Computed values

| Formula | Space group | Method | Second-order elastic constant C44 [GPa] | Second-order elastic constant C55 [GPa] | Second-order elastic constant C66 [GPa] |
|---|---|---|---|---|---|
| BaMgAuGa2 | Imm2 | r2SCAN | 34.0 | 34.2 | 22.0 |